Calculated properties

amorphous SiO$_2$ (4.1 F nm⁻²), ligand transfer F* + SnCl4 → Cl* + SnFCl3, which hands Cl to a top Si atom (originally bonded to 3 O and 1 F), surface area of 1.45 nm² per cell; transition-state theory on RPBE//r²SCAN+rVV10 (remark: r2SCAN+rVV10 missed its lab check on barriers; one patch of a glass that a learned potential made; the surface is metastable, as it has a lower form); log10 of the rate per vacant site in s⁻¹ for barrier crossing from the gas phase, 1 Torr and 150 °C: -25.1; log10 of the rate per vacant site in s⁻¹ for barrier crossing from the gas phase, 1 Torr and 250 °C: -20.2; log10 of the rate per vacant site in s⁻¹ for barrier crossing from the gas phase, 1 Torr and 350 °C: -16.9